Computed values

According to HSE06, the O interstitial near the SiO2/4H-SiC(11-20) interface (1.0 Å into the amorphous SiO2 from interface 2, bonded to 2 Si at charge +2, bonded to 2 Si at charge -2) (remark: one site in one model; the defect moves or rebonds away from this site; its depth differs with its charge; this method missed its lab check) has an isotropic part of the C-13 hyperfine tensor on the atom with the most spin, charge state +1 of 186.2 MHz.